DFT results

Q: What does revPBE give for rock-salt SrTe (space group Fm-3m)?
A: The V/N is 39.1 Å^3/atom.

Q: What does DFT-PBEsol give for TaSiGe2 (space group P-4m2, No. 115)?
A: The lowest zone-centre optic mode frequency (negative when imaginary) is -39.31 cm^-1.